DFT results

1. monoclinic ZrO₂ in No. 14, Sn_Zr, global-minimum configuration found for each charge state: DFT-r2SCAN (remark: not checked against measurements) transition level ε(0/-2) measured from the VBM 3.70 eV, pressure derivative of the (0/-2) level position above the valence-band maximum 49 meV/GPa, pressure dependence of the (0/-2) level depth below EC, d(EC − ET)/dP -48 meV/GPa